| formula | case | method | remark | result |
|---|---|---|---|---|
| bare TiN(100) | reaction [C4H9S]* + Y(MeCp)3 → MeCp* + [C4H9S]Y(MeCp)2 (Y(MeCp)3 = tris(methylcyclopentadienyl)yttrium) at a full inhibitor layer of butanethiol (bound by BuSH → C4H9S* + ½ H2; 5.6 per nm²), less one molecule per cell,, 1.78 nm² cell | r²SCAN+rVV10 | not checked against measurements; from a constrained structure, not a true saddle; its electronic state is in doubt; the reference layer relaxed to a lower form | activation energy from the adsorbed state 4.34 eV |
| methylated amorphous SiO2 (a model of SiOCH), with 2.8 Si-CH3 and 1.4 OH per nm² | reaction C10H23Si* + H2 → C10H24Si + H* at a full inhibitor layer of (dimethylamino)dimethyl(octyl)silane (bound by SiMe2(nOct)(NMe2) + H* → SiC10H23* + C2H7N; 0.7 per nm²), 1.45 nm² cell | rev-vdW-DF2//r²SCAN+rVV10 | r2SCAN+rVV10 missed its lab check on layers' densities and losses; crowded by its periodic images; one patch of a glass that a learned potential made; the slab may have a lower form | activation energy from the adsorbed state 2.53 eV; ETS relative to the separated reactants 2.44 eV |